{"compound": "perovskite CaTiO3 with 1 Ca vacancy and 1 O vacancy in 8 formula units", "system": "lowest arrangement found, stress-free", "method": "HSE06 on r2SCAN+rVV10 geometries", "remark": "not checked against measurements", "energy relative to 0.875 perovskite CaTiO3 + 0.125 rutile TiO2 [meV per formula unit]": 256.6}